## SrPt₄In [F4̄3m], Al atom occupying an In lattice site, 1 out of 4
WC results
electronic density of states near the Fermi level (within about 0.4 eV): 0.473 states/eV per atom